First-principles data

Within GGA-PBEsol, Al5BN6 (space group R3) (+1.2% uniaxial strain along [0001]) is found to have an average volume per atom of 9.7 Å³/atom. NaScMn2O6 (space group I-42m) was studied in PW91 (remark: not the ground state), where its net spin moment equals 0.60 μB/atom. BiCa5O10V2 (space group P1, no. 1) was studied in r²SCAN, where its calculated k-mesh bandgap (can be wider than the actual bandgap, values under 0.1 eV given as 0) equals 0.19 eV. Within GGA-PBE, ordered TlCl0.5Br0.5 (space group P4/mmm, no. 123) (remark: without LO-TO splitting) is found to have an ω_max(Γ) of 126 1/cm. Within EAM (force field), AlCu (space group P-6m2, no. 187) (-2.25% uniaxial strain parallel to [0001]) is found to have an E(ε) − E(0) of 3.846 meV atom⁻¹ and a uniaxial tensile stress (negative in compression) of -4.170 GPa. AsGaInP (space group Cm, no. 8) (-1.5% biaxial strain parallel to (001)) was studied in PET-OMat-S (machine-learned potential), where its average volume per atom equals 24.6 Å³/atom. M'-O4TaY ((001) biaxial strain, ε∥ = +1.6%, ε⊥ = 0) was studied in GGA-PBE (remark: without LO-TO splitting), where its ω_max(Γ) equals 771 1/cm. In experiments on unstrained O4TaY (M' (modified monoclinic), P2/c), the highest zone-centre phonon is 818 cm⁻¹ (powder, Raman-active modes only, Raman spectroscopy). Within DFT-LDA, GaN4Sc2Y (space group I4/mmm, no. 139) is found to have a calculated bandgap energy of 0.40 eV. Ag3Br2F (space group P-3m1, no. 164) was studied in GGA-PBE (remark: without LO-TO splitting), where its ω_max(Γ) equals 169 1/cm. Within BLYP, GeNi3PtSi3 (space group Pm, no. 6) is found to have an average volume per atom of 14.4 Å³/atom. Within GGA-PBEsol, Ca4HfN4 (space group P-1, no. 2) is found to have an electron effective mass m* of 0.39 mₑ. ordered Sb2Se0.5Te2.5 (space group R-3m, no. 166) was studied in PET-OMat-S+D3(BJ) (machine-learned potential) (remark: without LO-TO splitting), where its ω_max(Γ) equals 180 1/cm. HS2Ti (space group Cmcm, no. 63) was studied in GGA-PBEsol, where its formation energy equals -0.98 eV per atom. Within EAM (force field), Fe5W3 (space group Im-3m, no. 229) is found to have an average volume per atom of 13.0 Å³/atom. Within RPBE, Mo2N5Ti2V (space group I4mm, no. 107) (remark: doubtful: it includes the strain energy of another functional's geometry) is found to have a formation energy of -0.75 eV per atom. Within PET-MAD-S 1.6 (machine-learned potential), C2Rh6ScSe2 (space group Pm, no. 6) is found to have a lowest optical-branch frequency at the BZ center (negative for an imaginary mode) of 50.76 1/cm.